First-principles data

According to RPBE at r2SCAN's lattice, a nearest-neighbor N_O–Si_Al pair in theta-aluminum oxide (C2/m) (0 charge state, 4-fold coordinated O site, Cs symmetry) has a bond length N-Si (at the defect) of 1.677 Å.